According to transition-state theory on r²SCAN+rVV10 (no better than guessing on published processes), the initial uptake of tetrakis(tert-butoxo)hafnium with no inhibitor on bare Cu(111) vs. β-Si3N4(0001) (6.0 nm⁻² OH, 6.0 nm⁻² NH) (partial pressure of the precursor: 10 Pa) (remark: this method missed its lab check on sticking probabilities; first steps on ideal surfaces, not a film's selectivity; the slab has a lower form; this approach missed its lab check on selectivity) has a log10 of the uptake rate on Cu(111) over that on hydroxylated Si3N4 (150 °C) of 2.1 and a log10 of the uptake rate on Cu(111) over that on hydroxylated Si3N4 (250 °C) of 2.7.